Calculated properties

r²SCAN predicts that Ba2SrO3 in Cmcm (at 1.5 GPa) has a unit cell dimension a of 11.14 Å, a unit-cell parameter b of 6.353 Å, a cell parameter along the c axis of 6.430 Å, a ρ_calc of 5.987 g/cm^3, a mean nearest-neighbour distance of 2.614 Å and a shortest bond length from O to its first coordination sphere of 2.566 Å.
r²SCAN gives indium gallium phosphide (In2GaP3) in I-4m2, #119 (-1.5% biaxial strain in the (001) plane) a unit cell dimension a of 3.998 Å, a cell parameter along the c axis of 17.60 Å, a ρ_calc of 4.630 g/cm^3, a mean nearest-neighbour distance of 2.456 Å, a shortest bond length from Ga to its first coordination sphere of 2.389 Å and a distance from Ga to its farthest first-shell neighbor of 2.389 Å.
r²SCAN predicts that BeZnSe2 in Pna21 (at 6 GPa) has a unit cell dimension a of 6.418 Å, a unit-cell parameter b of 7.469 Å, a cell parameter along the c axis of 6.143 Å, a ρ_calc of 5.240 g/cm^3, a mean nearest-neighbour distance of 2.235 Å and a shortest bond length from Be to its first coordination sphere of 2.179 Å.
r²SCAN predicts that titanium niobium fluoride (TiNbF6) in Fm-3m, #225 has a unit cell dimension a of 8.050 Å and a ρ_calc of 3.244 g/cm^3.
r²SCAN predicts that tin carbide (Sn7C) in Pmm2, #25 (+0.75% uniaxial strain along [001]) has a unit cell dimension a of 4.333 Å, a unit-cell parameter b of 8.782 Å, a cell parameter along the c axis of 6.238 Å, a ρ_calc of 5.897 g/cm^3, a mean nearest-neighbour distance of 2.531 Å and a shortest bond length from C to its first coordination sphere of 2.234 Å.
HSE predicts that Al2CO in I-42d, #122 has a unit cell dimension a of 4.406 Å, a cell parameter along the c axis of 9.177 Å, a ρ_calc of 3.056 g/cm^3 and a mean nearest-neighbour distance of 1.922 Å. In experiments on Al2CO (wurtzite, P63mc), the density is 3.09 g/cm³ (X-ray density).
r²SCAN predicts that rubidium indium bismuth iodide (Rb2InBiI6) in R3, #146 (at 1 GPa) has a unit cell dimension a of 8.793 Å, a cell parameter along the c axis of 20.21 Å, a ρ_calc of 4.625 g/cm^3 and a mean nearest-neighbour distance of 3.198 Å.
r²SCAN gives ordered Mg0.25Zn0.75O in Amm2, #38 a unit cell dimension a of 3.261 Å, a unit-cell parameter b of 7.802 Å, a cell parameter along the c axis of 7.785 Å, a ρ_calc of 4.770 g/cm^3 and a mean nearest-neighbour distance of 1.944 Å.
r²SCAN predicts that BeZn2SSe2 in Imm2, #44 has a unit cell dimension a of 3.796 Å, a unit-cell parameter b of 3.817 Å, a cell parameter along the c axis of 16.37 Å, a ρ_calc of 4.619 g/cm^3, a mean nearest-neighbour distance of 2.306 Å and a mean interatomic distance between selenium and its 4 nearest neighbouring atoms of 2.383 Å.
GGA-PBEsol gives Pt4Ni intermetallic in C2/m, #12 a unit cell dimension a of 4.734 Å, a unit-cell parameter b of 2.728 Å, a cell parameter along the c axis of 11.15 Å, a ρ_calc of 19.54 g/cm^3, a mean nearest-neighbour distance of 2.632 Å and a mean interatomic distance between nickel and its 12 nearest neighbouring atoms of 2.650 Å.
r²SCAN predicts that CuAu-type In0.5Ga0.5As (+3% uniaxial strain along [001]) has a unit cell dimension a of 4.115 Å, a cell parameter along the c axis of 6.096 Å, a ρ_calc of 5.379 g/cm^3, a mean nearest-neighbour distance of 2.527 Å, a shortest bond length from In to its first coordination sphere of 2.633 Å and a distance from In to its farthest first-shell neighbor of 2.633 Å.
r²SCAN gives tetragonal PbTiO3 in P4mm, #99 a unit cell dimension a of 3.842 Å, a ρ_calc of 7.600 g/cm^3, a mean nearest-neighbour distance of 1.982 Å, a shortest bond length from Pb to its first coordination sphere of 2.477 Å and a distance from Pb to its farthest first-shell neighbor of 2.810 Å. Measurements on it find a = 3.889 Å (macedonite, tetragonal) and a density of 7.9 g/cm³ (single crystal).